DFT results

orthorhombic Ba3Y2Zr2Si16N28 [Cmm2], He in an interstitial position (He_i) | r²SCAN | binding energy E_b of one inserted He atom: -0.07 eV | relaxation volume of one He interstitial: 0.3 Å^3 | total magnetic moment of the cell with one extra He atom relative to the pristine cell: 0.00 Bohr magnetons
monoclinic Ag2Al2O5 [C2/m] | r²SCAN | ΔH_f: -1.83 eV/atom
rhombohedral NaSr3CdAsS3 [R3m] | r²SCAN | cell volume per atom: 26.4 Å^3/atom
hexagonal Zn2TiON2 (10-10) [P63mc] | r²SCAN (remark: on (10−10), C next to Ti, H to N) | E_FS(CH4 dissociation, adjacent fragments, r²SCAN): -1.06 eV